{"compound": "clean W(110) surface", "system": "C atom (bonded to H and 2 C, and to 3 W of the surface) of intact adsorbed Pt(MeCp)Me3, areal coverage of 0.88 per square nanometer", "method": "PBEsol ΔSCF on r2SCAN+rVV10 geometries", "remark": "not checked against measurements; partly dissociated, with a bond stretched by over 18%; at best metastable, as a reacted form is lower", "core-level C 1s binding-energy shift (relative to C bonded to H, 2 C and Pt in gaseous Pt(MeCp)Me3, 1.41, 1.43 and 2.33 Å from its heavy neighbours, after adding the adsorbate-free surface's work function) [eV]": -0.76}
{"compound": "pristine (010) facet of Pnma NiSi (smallest lattice constant b)", "system": "C atom (bonded to O and Ni, and to Ni of the surface; one of 2 alike) of intact adsorbed Ni(CO)4, areal coverage of 0.89 per square nanometer", "method": "RPBE ΔSCF on r2SCAN+rVV10 geometries", "remark": "not checked against measurements; the thin slab distorts; the surface is metastable, as it has a lower form; partly dissociated, with a bond stretched by over 18%; at best metastable, as a reacted form is lower", "core-level C 1s binding-energy shift (relative to C bonded to O and Ni in gaseous Ni(CO)4, after adding the adsorbate-free surface's work function) [eV]": -3.23}
{"compound": "clean anatase TiO2(101)", "system": "C atom (bonded to 3 H and Si; one of 3 alike) of intact adsorbed SiMe3(OMe), areal coverage of 0.86 per square nanometer", "method": "r2SCAN ΔSCF on r2SCAN+rVV10 geometries", "remark": "not checked against measurements", "core-level C 1s binding-energy shift (relative to C bonded to 3 H and Si in gaseous SiMe3(OMe)) [eV]": 0.22, "initial-state part of the C 1s shift (relative to C bonded to 3 H and Si in gaseous SiMe3(OMe)) [eV]": 1.10, "final-state (screening) part of the C 1s shift (relative to C bonded to 3 H and Si in gaseous SiMe3(OMe)) [eV]": -0.88}
{"compound": "(0001) face of wurtzite-structure ZnO after hydroxylation, carrying 5.6 OH bridges per nm²", "system": "C atom (in C6H15InN; bonded to 3 H and In) of the adsorbed product of the step O-H* + InMe2(dmp) → O-InMe(dmp)* + CH4 (dmp = 3-dimethylaminopropyl), areal coverage of 0.92 per square nanometer", "method": "PBEsol ΔSCF on r2SCAN+rVV10 geometries", "remark": "not checked against measurements; the slab has an unscreened polarization field; the product may have lower forms", "core-level C 1s binding-energy shift (relative to C bonded to 3 H and In in gaseous InMe2(dmp)) [eV]": -1.59}
{"compound": "bare Si(111), with adatoms and rest atoms (2×2)", "system": "C atom (bonded to 3 H and Si; C-Si 1.87 Å) of intact adsorbed SiMe3(NMe2), areal coverage of 0.65 per square nanometer", "method": "PBEsol ΔSCF on r2SCAN+rVV10 geometries", "remark": "not checked against measurements; the real surface's full reconstruction is left out", "core-level C 1s binding-energy shift (relative to C bonded to 3 H and Si in gaseous SiMe3(NMe2), 1.88 Å from its heavy neighbour) [eV]": 0.87}
{"compound": "monoclinic HfO2(001) sandwiched between Ti3AlC(001) electrodes", "system": "C atom (bonded to 6 Ti at 2.02 to 2.15 Å; 3.0 Å from the defect's centre; 2.1 Å into the electrode from the electrode's other outer plane) at interstitial F (4.1 Å into the electrode from the electrode's outer plane) in a stack", "method": "r2SCAN ΔSCF", "remark": "atoms' shifts narrowly missed their lab check; one small model of the interface; the stack's own moments are left out", "core-level C 1s binding-energy shift (relative to the same atom without the defect) [eV]": 0.07}
{"compound": "amorphous SiO2 with a surface Si-CH3 density of 4.1 nm⁻²", "system": "C atom (in a molecule with no bond to the surface; bonded to O and 2 C; one of 2 alike) of intact adsorbed hexafluoroacetylacetone (enol), areal coverage of 0.69 per square nanometer", "method": "r2SCAN ΔSCF on r2SCAN+rVV10 geometries", "remark": "not checked against measurements; one small patch, and a learned potential made the glass; at best metastable, as a reacted form is lower", "core-level C 1s binding-energy shift (relative to C bonded to O and 2 C in gaseous Hhfac, a mean over 2 such atoms) [eV]": -1.31, "initial-state part of the C 1s shift (relative to C bonded to O and 2 C in gaseous Hhfac, a mean over 2 such atoms) [eV]": -0.48, "final-state (screening) part of the C 1s shift (relative to C bonded to O and 2 C in gaseous Hhfac, a mean over 2 such atoms) [eV]": -0.83}
{"compound": "hydroxyl-terminated α-Al2O3(0001) at a bridging OH coverage of 15.3 nm⁻²", "system": "C atom (in C2H5Ga; bonded to 3 H and C) of the adsorbed product of the step O-H* + O-GaEt2* → (O)2GaEt* + C2H6 (earlier: GaEt3 binds at O-H and loses Et as C2H6), areal coverage of 0.73 per square nanometer", "method": "PBEsol ΔSCF on r2SCAN+rVV10 geometries", "remark": "not checked against measurements; the product may have lower forms", "core-level C 1s binding-energy shift (relative to C bonded to 3 H and C in gaseous GaEt3) [eV]": -0.88}
{"compound": "C", "space_group": "Fd-3m, cubic", "system": "Ge–Al defect pair (Ge_{C}–Al_{C}), charge +1, atom: C with 3 C at 1.51 to 1.53 Å and 1 Ge at 1.82 Å, 1.8 Å from the defect", "method": "PBEsol ΔSCF on r2SCAN geometries", "remark": "such values missed their lab check; one k-point can split like atoms by about 0.3 eV", "core-level C 1s binding-energy shift (relative to the perfect crystal) [eV]": -0.50}
{"compound": "pristine TiN(100)", "system": "C atom (in C4H12HfN2; bonded to 3 H and N; C-N 1.44 Å) of the adsorbed product of the step Hf(NMe2)3* → Hf(NMe2)2* + NMe2* (earlier: Hf(NMe2)4 dissociates at its bond to NMe2), areal coverage of 0.86 per square nanometer", "method": "RPBE ΔSCF on r2SCAN+rVV10 geometries", "remark": "not checked against measurements; the program warned about the relaxation's electronic state; the product may have lower forms; the hole is probably overscreened in this small cell", "core-level C 1s binding-energy shift (relative to C bonded to 3 H and N in gaseous Hf(NMe2)4, a mean over 8 such atoms, after adding the adsorbate-free surface's work function) [eV]": -1.88}
{"compound": "clean Ru(0001) surface", "system": "C atom (bonded to H and 2 C, and to Ru of the surface; C-C 1.43 to 1.46 Å, C-surface Ru 2.22 Å) of intact adsorbed Ru(acac)3, areal coverage of 0.63 per square nanometer", "method": "PBEsol ΔSCF on r2SCAN+rVV10 geometries", "remark": "not checked against measurements; partly dissociated, with a bond stretched by over 18%", "core-level C 1s binding-energy shift (relative to C bonded to 4 H in gaseous CH4, after adding the adsorbate-free surface's work function) [eV]": -1.56}
{"compound": "bare cubic TaN(100), distorted", "system": "C atom (bonded to H and 2 C, and to Ta of the surface; C-C 1.37 to 1.49 Å, C-surface Ta 2.78 Å; one of 2 alike) of intact adsorbed pyridine, coverage 0.65 per nm²", "method": "PBEsol ΔSCF on r2SCAN+rVV10 geometries", "remark": "not checked against measurements; the thin slab distorts; the surface is metastable, as it has a lower form; the slab is probably too thin, so it may be 0.4 eV off", "core-level C 1s binding-energy shift (relative to C bonded to H and 2 C in gaseous pyridine, the lower in binding energy of 2 such, after adding the adsorbate-free surface's work function) [eV]": -2.70}
{"compound": "bare Ta(110)", "system": "C atom (bonded to 3 H and Si; one of 5 alike) of intact adsorbed SiMe3(NHSiMe3), coverage 0.81 per nm²", "method": "r2SCAN ΔSCF on r2SCAN+rVV10 geometries", "remark": "not checked against measurements; the hole is probably overscreened in this small cell; a charge-transfer final state, so the main line may lie higher", "core-level C 1s binding-energy shift (relative to C bonded to 3 H and Si in gaseous SiMe3(NHSiMe3), after adding the adsorbate-free surface's work function) [eV]": 0.47, "final-state (screening) part of the C 1s shift (relative to C bonded to 3 H and Si in gaseous SiMe3(NHSiMe3), after adding the adsorbate-free surface's work function) [eV]": -1.40}
{"compound": "bare monoclinic-phase HfO2 (-111) substrate", "system": "C atom (in C3H9OSi; bonded to 3 H and Si; C-Si 1.86 Å; one of 2 alike) of reacted SiMe3(OH) (split into C3H9OSi (on Hf) and H (on O)), areal coverage of 0.76 per square nanometer", "method": "PBEsol ΔSCF on r2SCAN+rVV10 geometries", "remark": "not checked against measurements; other products may be lower", "core-level C 1s binding-energy shift (relative to C bonded to 3 H and Si in gaseous SiMe3(OH)) [eV]": -0.94}
{"compound": "hydroxylated monoclinic ZrO2(-111) surface (4.5 bridging OH/nm²)", "system": "C atom (in C6H4N3; bonded to N and 2 C; one of 2 alike) of reacted benzotriazole (split into C6H4N3 (on Zr) and H (on O)), areal coverage of 0.75 per square nanometer", "method": "HSE06 ΔSCF on r2SCAN+rVV10 geometries", "remark": "not checked against measurements; other products may be lower", "core-level C 1s binding-energy shift (relative to C bonded to N and 2 C in gaseous benzotriazole, a mean over 2 such atoms) [eV]": -1.26}
{"compound": "bare Co(0001)", "system": "C atom (bonded to 3 H and S) of intact adsorbed MeSO3H, coverage 1.19 per nm²", "method": "r2SCAN ΔSCF on r2SCAN+rVV10 geometries", "remark": "not checked against measurements; at best metastable, as a reacted form is lower", "core-level C 1s binding-energy shift (relative to C bonded to 3 H and S in gaseous MeSO3H, after adding the adsorbate-free surface's work function) [eV]": -1.58, "initial-state part of the C 1s shift (relative to C bonded to 3 H and S in gaseous MeSO3H, after adding the adsorbate-free surface's work function) [eV]": 0.40, "final-state (screening) part of the C 1s shift (relative to C bonded to 3 H and S in gaseous MeSO3H, after adding the adsorbate-free surface's work function) [eV]": -1.98}